DFT results

At the r²SCAN+rVV10 level, monoclinic C4H14MgN2O10P2 (space group P2_1) shows an elastic constant C44 of 23.6 GPa, an elastic constant C55 of 14.3 GPa, an elastic constant C66 of 17.6 GPa, an elastic constant C15 of -0.1 GPa, an elastic constant C25 of 1.8 GPa and an elastic constant C35 of 0.8 GPa.
According to r2SCAN, Y2Rh3PdGa4 (space group P-4m2) has an elastic constant C11 of 158 GPa, an elastic constant C12 of 116 GPa, an elastic constant C13 of 124 GPa, an elastic constant C33 of 173 GPa, an elastic constant C44 of 33.1 GPa and an elastic constant C66 of 38.9 GPa.
At the r2SCAN level, Zr2Zn3In3 (space group Pmmm) shows an elastic constant C11 of 171 GPa, an elastic constant C12 of 57.6 GPa, an elastic constant C13 of 58.1 GPa, an elastic constant C22 of 176 GPa, an elastic constant C23 of 63.5 GPa and an elastic constant C33 of 179 GPa.
According to r²SCAN+rVV10, triclinic C7H2BrF4NO (space group P-1) has an elastic constant C44 of 9.6 GPa, an elastic constant C55 of 17.0 GPa, an elastic constant C66 of 10.4 GPa, an elastic constant C14 of 2.8 GPa, an elastic constant C15 of 3.4 GPa and an elastic constant C16 of 3.1 GPa.
At the r2SCAN level, Sc8IrIn2 (space group Immm) shows an elastic constant C11 of 140 GPa, an elastic constant C12 of 43.5 GPa, an elastic constant C13 of 36.9 GPa, an elastic constant C22 of 131 GPa, an elastic constant C23 of 48.3 GPa and an elastic constant C33 of 125 GPa.
At the r²SCAN+rVV10 level, monoclinic gallium telluride (space group C2/m) shows an elastic constant C46 of 9.0 GPa.
At the r²SCAN+rVV10 level, C10H8CoN2O6V2 (space group P-1) shows an elastic constant C45 of -1.4 GPa, an elastic constant C46 of -1.1 GPa and an elastic constant C56 of 2.0 GPa.
According to r2SCAN, HfMn2Ga4 (space group I4/mmm) has an elastic constant C11 of 199 GPa, an elastic constant C12 of 95.3 GPa, an elastic constant C13 of 28.0 GPa, an elastic constant C33 of 200 GPa, an elastic constant C44 of 49.8 GPa and an elastic constant C66 of 94.0 GPa.
According to r2SCAN, monoclinic O5SrTe2 (space group P2_1/c) has an elastic constant C46 of -1.6 GPa.
According to r2SCAN, tetragonal GeHfMn (space group P4/nmm) has an elastic constant C11 of 168 GPa, an elastic constant C12 of 50.0 GPa, an elastic constant C13 of 22.4 GPa, an elastic constant C33 of 206 GPa, an elastic constant C44 of 74.4 GPa and an elastic constant C66 of 121 GPa.
According to r2SCAN, La9YMg2 (space group P4/mmm) has an elastic constant C11 of 42.9 GPa, an elastic constant C12 of 16.6 GPa, an elastic constant C13 of 20.0 GPa, an elastic constant C33 of 43.1 GPa, an elastic constant C44 of 22.6 GPa and an elastic constant C66 of 22.8 GPa.
At the r2SCAN level, Ba2LaCu2TaO8 (space group P4/mmm) shows an elastic constant C11 of 321 GPa, an elastic constant C12 of 110 GPa, an elastic constant C13 of 74.3 GPa, an elastic constant C33 of 171 GPa, an elastic constant C44 of 62.5 GPa and an elastic constant C66 of 101 GPa.